Calculated properties

Crystal & Space group & Theory & Cell volume per atom [Å3/atom] \\
\hline
rhombohedral CdZn$_2$S$_2$Se & R3m, no. 160 & r²SCAN-L & 22.5 \\
COS & R3m & HSE06+D3 & 22.9 \\